Computed values

compound; symmetry; theory; remark; ω_max(Γ) [cm^-1]
Ca1 Mg2 P2; #164; PET-OMAD-S (machine-learned potential); without LO-TO splitting; 323
Cd1 Pb4 S5; #166; r²SCAN; without LO-TO splitting; 245